DFT results

We ran rev-vdW-DF2 on NbSe$_5$ (C2/m) and found that its atomic volume is 23 Å³/atom.
When Cu4Zn3Ga2 (R-3m) is calculated with r²SCAN, the atomic volume is 14 Å³/atom.